crystal	space group	theory	result
Sb4O5Br2	P2_1/c	rev-vdW-DF2	calculated density 5.20 g/cm^3; decomposition energy ΔEd (compound minus competing phases) -6 meV/atom
MgSb	P4/nmm	Meep, on r²SCAN	extinction ratio of the wire-grid polariser at a wavelength of 248 nm 23.8 dB; wire-grid polarizer transmittance at 248 nm 52 %
Sn2Te3	R-3m	r²SCAN+rVV10	net magnetic moment μ 0.00 μ_B/atom
Pr4AgTe3	Cmmm	r²SCAN+rVV10	heat of formation -1.33 eV per atom